When Ca2NH (Fd-3m) is calculated with HSE06 hybrid DFT, the computed minimum direct band gap is 2.47 eV and the computed E_gap with SO coupling is 2.44 eV. We ran HSE06 hybrid DFT on Ag₃HgF₇ (#8) and found that its computed minimum direct band gap is 0.51 eV.